First-principles data

Calculations on GaAuO2 (#166) with r²SCAN yield a net magnetic moment of 0.00 μB/atom.